Calculated properties

GGA-PBEsol gives Mg3Rh2PdIn3 (space group P-62m, No. 189) a bulk elastic modulus of 103 GPa.
WC predicts that Nb4B2SnAs (space group P-6m2, No. 187) has a formation energy from the elements of -0.6 eV per atom.
HSE gives In2Ga2AsP2Sb (space group P2, No. 3) (-2% biaxial strain in the (100) plane) a theoretical Eg (direct) of 0.710 eV.
GGA-PBEsol predicts that Li2BaHfO4 (space group I-42m, No. 121) (on the lattice of Li2BaTiO4) has a lowest q = 0 optical phonon frequency ν_opt (minus sign if imaginary) of 134.1 cm⁻¹.
r2SCAN+D3(BJ) gives LuScS2BrCl (space group Pmm2, No. 25) a unit cell dimension a of 3.797 Å, a b of 5.175 Å, a unit cell dimension c of 7.738 Å, a D_calc of 4.361 g/cm3, a mean nearest-neighbour distance of 2.596 Å and an average nearest-neighbor distance around Br (CN = 2) of 2.728 Å.
PBEsol+DMFT predicts that ScTi5 (space group P-62m, No. 189) has a theoretical VBM–CBM gap of 0.0 eV.
GGA-PBEsol predicts that AuBi (space group Cmcm, No. 63) has a bulk elastic modulus of 56 GPa.
HSE06+D3(BJ) predicts that WVS3Se (space group P3m1, No. 156) (+0.5% biaxial strain in the (0001) plane) has an average DOS within approximately ±0.2 eV of the Fermi level of 0.059 states/eV per atom, a spin polarisation in the vicinity of the Fermi level of 58.71 %, a max. atomic spin moment ms of 1.081 Bohr magnetons, a total energy per atom referenced to zero strain of 0.571 meV atom⁻¹ and an average of the two in-plane principal stresses (tension taken as positive) of 0.971 GPa.
GGA-PBEsol gives Li2Cu3Ni3 (space group Fmmm, No. 69) a formation energy from the elements of 0.0 eV per atom.
PET-OMat-S (machine-learned potential) gives Y2PdAg (space group P4/mmm, No. 123) (+2% biaxial strain in the (110) plane) (remark: without LO-TO splitting) a maximum zone-center phonon frequency (no LO-TO splitting) of 149 cm⁻¹.
HSE predicts that MgBe2As2 (space group P-3m1, No. 164) has a theoretical Eg (direct) of 3.161 eV.
HSE predicts that Rb2AuCuS2 (space group C2/m, No. 12) has a lowest q = 0 optical phonon frequency ν_opt (minus sign if imaginary) of 33.86 cm⁻¹.